We ran optB88-vdW//rev-vdW-DF2 on the reaction AlCl3* → AlCl2* + Cl* on Al-terminated γ-TiAl(110) precovered with 8.8 CH3 per nm² (1.37 nm² cell) (remark: the same calculation in rev-vdW-DF2 missed its lab check on clean surfaces' barriers; the layer has a lower arrangement that the search missed; the surface itself rearranges; counts from the reactant's rearranged layer; the search may have missed a lower arrangement of the layer; may include a further rebuilding of the surface; the layer is metastable; any barrier to entering the layer is left out; no saddle, and the path may rise further) and found that its highest energy on the proposed pathway, relative to the vapour-phase reactant is -0.87 eV.

When the bond-breaking step MoBr$_4$* → MoBr$_3$* + Br* on boron-precovered molybdenum (110), 23.2 B nm⁻² (1.12 nm² cell) is calculated with rev-vdW-DF2 (remark: this method missed its lab check on clean surfaces' barriers; no saddle was found on the path), the highest energy on the proposed pathway, relative to the vapour-phase reactant is -1.51 eV.

We ran RPBE//rev-vdW-DF2 on the reaction W(CH3)6* → W(CH3)5* + CH3* on Si-terminated tetragonal WSi2(112) precovered with 6.4 Cl per nm² (1.24 nm² cell) (remark: the layer has a lower arrangement that the search missed; the surface itself rearranges; the layer rearranges into a higher form than its reference, and a lower one may exist; may include a further rebuilding of the surface; any barrier to entering the layer is left out; no saddle, as the path falls straight to the products; further bonds break past the saddle) and found that its highest energy on the proposed pathway, relative to the vapour-phase reactant is 1.24 eV.

We ran optB88-vdW//rev-vdW-DF2 on SiH$_2$I$_2$(ads) → SiH$_2$I(ads) + I(ads) on NbSi$_2$(10$\bar{1}$2) (Si termination, Nb precoverage 16.9 nm⁻²) (1.53 nm² cell) (remark: the same calculation in rev-vdW-DF2 missed its lab check on clean surfaces' barriers; the layer has a lower arrangement that the search missed; the surface itself rearranges; the layer rearranges into a lower form than its reference; the layer is metastable; no saddle, as the path falls straight to the products; a reactant or product has no intact minimum; further bonds break past the saddle) and found that its highest energy on the proposed pathway, relative to the vapour-phase reactant is -1.32 eV.

We ran r2SCAN+rVV10//rev-vdW-DF2 on the reaction HCOOH* → COOH* + H* on Ru(0001) precovered with 2.9 tmm per nm² (1.02 nm² cell, tmm: trimethylenemethane) (remark: the same calculation in rev-vdW-DF2 missed its lab check on clean surfaces' barriers; the barrier may be far too high, as the top wasn't joined to the reactant; any barrier to entering the layer is left out; no saddle, as the path falls straight to the products) and found that its highest energy on the proposed pathway, relative to the vapour-phase reactant is -0.30 eV.

When the elementary step SiH$_3$CH$_3$* → SiH$_2$CH$_3$* + H* on NiSi(111) (Ni/Si termination) precovered with 1.9 ethylcyclopentadienyl (EtCp) per nm² (1.54 nm² cell) is calculated with r2SCAN+rVV10//rev-vdW-DF2 (remark: the same calculation in rev-vdW-DF2 missed its lab check on clean surfaces' barriers; any barrier to entering the layer is left out; no saddle was found on the path), the highest energy on the proposed pathway, relative to the vapour-phase reactant is -0.41 eV.

We ran optB88-vdW//rev-vdW-DF2 on the reaction Pt(CH3)2(CO)2* → Pt(CH3)2(CO)* + CO* on Si-terminated PtSi(011) (axes b < a < c) precovered with 5.7 I per nm² (1.58 nm² cell) (remark: the same calculation in rev-vdW-DF2 missed its lab check on clean surfaces' barriers; the barrier may be too high, as the path starts above the reactants' lowest state; no saddle was found on the path) and found that its highest energy on the proposed pathway, relative to the vapour-phase reactant is 0.35 eV.

We ran rev-vdW-DF2 on the H-transfer step from adsorbed SiH$_2$F$_2$ to the Ir(100) surface, SiH$_2$F$_2$* → SiHF$_2$* + H* (remark: this method missed its lab check; it probably has a faster way to split; no saddle, as the path falls straight to the products; a reactant or product has no intact minimum) and found that its highest energy on the proposed pathway, relative to the vapour-phase reactant is -0.23 eV.

When the reaction Si3H8* → SiH3SiH2* + SiH3* on Si-terminated CoSi2(111) precovered with 6.3 CH2CHCH2 per nm² (1.12 nm² cell) is calculated with RPBE//rev-vdW-DF2 (remark: the surface itself rearranges; the search may have missed a lower arrangement of the layer; no saddle, and the path may rise further), the highest energy on the proposed pathway, relative to the vapour-phase reactant is 3.08 eV.

When the reaction Cu(hfac)(vtms)* → Cu(hfac)* + vtms* on Al-terminated θ-CuAl2(001) precovered with 5.5 C2H5 per nm² (1.83 nm² cell, hfac: hexafluoroacetylacetonate, vtms: vinyltrimethylsilane, SiC5H12) is calculated with r2SCAN+rVV10//rev-vdW-DF2 (remark: the same calculation in rev-vdW-DF2 missed its lab check on clean surfaces' barriers; the surface itself rearranges; no saddle was found on the path), the highest energy on the proposed pathway, relative to the vapour-phase reactant is 0.38 eV.

We ran r2SCAN+rVV10//rev-vdW-DF2 on the reaction Si2H6* → SiH3SiH2* + H* on Si-terminated TaSi2(10-12) precovered with 9.2 Cl per nm² (1.53 nm² cell) (remark: the same calculation in rev-vdW-DF2 missed its lab check on clean surfaces' barriers; the layer has a lower arrangement that the search missed; the surface itself rearranges; counts from the reactant's rearranged layer; the top may be too high, as its layer is in a higher form than the reactant's; may include a further rebuilding of the surface; the layer is metastable; no saddle was found on the path) and found that its highest energy on the proposed pathway, relative to the vapour-phase reactant is 1.30 eV.

When AlClI$_2$* → AlI$_2$* + Cl* on Al/Co-terminated CoAl(110) with 6.6 Cl per nm² already adsorbed (0.91 nm² cell) is calculated with rev-vdW-DF2 (remark: this method missed its lab check on clean surfaces' barriers; the program warned about an electronic state; the layer rearranges into a higher form than its reference, and a lower one may exist; any barrier to entering the layer is left out; no saddle was found on the path), the highest energy on the proposed pathway, relative to the vapour-phase reactant is -0.37 eV.